DFT results

(110) B2 TiRu surface [Pm-3m, cubic], 6.5 Å film
functional: DFT (LDA)
electron work function: 4.51 eV

monoclinic W4Mo3 [C2/m, monoclinic]
functional: EAM (force field)
G_H: 142.7 GPa
Hill Young's modulus E_H: 368.2 GPa
VRH Poisson's ratio: 0.290
speed of sound (longitudinal, polycrystalline): 5.617 km/s
polycrystalline transverse sound velocity: 3.054 km/s
Debye temperature derived from elastic moduli: 403.7 K